Computed values

Task: estimate the r²SCAN+D4 result for Ra2S in P-3m1.
Answer: mass density 5.43 g/cm3, decomposition energy (negative if stable) 145 meV per atom and density of states at the Fermi energy 0.83 per eV per atom

Q: What does DFT (r2SCAN) give for BaTb<sub>2</sub>O<sub>4</sub> in C2/m (NM calculation)?
A: The mass density is 7.70 g/cm3.

Q: What does DFT (r2SCAN) give for K2CeHgF8 in P4/n?
A: The mass density is 4.89 g/cm3, the decomposition energy (negative if stable) is 23 meV per atom and the cohesive energy of the solid is 4.21 eV atom⁻¹.

Q: What does DFT-PBEsol give for BaFe<sub>4</sub>B<sub>4</sub> in P4<sub>2</sub>/n?
A: The mass density is 6.87 g/cm3, the decomposition energy (negative if stable) is 193 meV per atom and the density of states at the Fermi energy is 0.46 per eV per atom.

Task: estimate the r²SCAN+U result for MoSi<sub>2</sub>O<sub>6</sub> in C2/c.
Answer: mass density 3.73 g/cm3 and decomposition energy (negative if stable) 85 meV per atom

Q: What does DFT (r2SCAN) give for LuNi in Cmcm?
A: The mass density is 10.54 g/cm3, the decomposition energy (negative if stable) is -44 meV per atom, the cohesive energy of the solid is 4.94 eV atom⁻¹ and the density of states at the Fermi energy is 0.63 per eV per atom.

Q: What does DFT (r2SCAN) give for CsMg<sub>4</sub>Sb<sub>2</sub>O<sub>6</sub>F<sub>7</sub> in P312?
A: The mass density is 4.25 g/cm3, the decomposition energy (negative if stable) is 104 meV per atom and the cohesive energy of the solid is 4.59 eV atom⁻¹.

Task: estimate the r²SCAN+rVV10 result for La<sub>3</sub>NTe in Pnma.
Answer: mass density 6.91 g/cm3, decomposition energy (negative if stable) 32 meV per atom, cohesive energy of the solid 5.37 eV atom⁻¹ and density of states at the Fermi energy 0.57 per eV per atom

Task: estimate the r²SCAN+rVV10 result for CsBa<sub>6</sub>HfRu<sub>4</sub>O<sub>18</sub> in P-3m1.
Answer: mass density 6.36 g/cm3, decomposition energy (negative if stable) 12 meV per atom, cohesive energy of the solid 5.68 eV atom⁻¹ and density of states at the Fermi energy 0.12 per eV per atom

Task: estimate the DFT (r2SCAN) result for Zr<sub>4</sub>Fe<sub>7</sub>Si in Pnnm.
Answer: mass density 7.28 g/cm3, decomposition energy (negative if stable) 8 meV per atom, cohesive energy of the solid 5.33 eV atom⁻¹ and density of states at the Fermi energy 0.39 per eV per atom

Task: estimate the DFT-PBEsol result for InP in Pa-3.
Answer: mass density 5.26 g/cm3, decomposition energy (negative if stable) 107 meV per atom and density of states at the Fermi energy 0.00 per eV per atom
In experiments on InP (F-43m), the density is 4.787 g/cm³ (300 K).

Task: estimate the DFT (r2SCAN) result for Ti<sub>2</sub>CuHg in P4/nmm.
Answer: mass density 9.08 g/cm3, decomposition energy (negative if stable) 36 meV per atom, cohesive energy of the solid 3.53 eV atom⁻¹ and density of states at the Fermi energy 0.47 per eV per atom

Task: estimate the r²SCAN+U result for GaNbWO<sub>6</sub> in Cc.
Answer: mass density 5.14 g/cm3 and decomposition energy (negative if stable) 166 meV per atom

Q: What does DFT (LDA) give for KCa4Y3ZrSb3Se4Cl in P4/nmm?
A: The mass density is 4.85 g/cm3, the decomposition energy (negative if stable) is 38 meV per atom and the density of states at the Fermi energy is 0.24 per eV per atom.

Task: estimate the DFT (r2SCAN) result for Li<sub>2</sub>CaSn<sub>2</sub>Te<sub>4</sub> in R-3m.
Answer: mass density 4.97 g/cm3, decomposition energy (negative if stable) 50 meV per atom and cohesive energy of the solid 3.21 eV atom⁻¹

Q: What does DFT (r2SCAN) give for Ta<sub>5</sub>C<sub>4</sub>H in I4/m?
A: The mass density is 14.51 g/cm3, the decomposition energy (negative if stable) is 29 meV per atom, the cohesive energy of the solid is 7.89 eV atom⁻¹ and the density of states at the Fermi energy is 0.26 per eV per atom.